| formula | space group | system | functional | remark | result |
|---|---|---|---|---|---|
| La2 O9 Sn3 Sr1 | P-3m1, trigonal | at 5 GPa | DFT-PBEsol | - | density of states within about 0.4 eV of the Fermi level 0.449 states/eV per atom |
| gamma-indium monoselenide | R3m, rhombohedral | -1.6% uniaxial strain along [11-20] | HSE06+D3(BJ)-ATM | doubtful: it includes the strain energy of another functional's geometry | energy relative to the unstrained cell -0.484 meV/atom |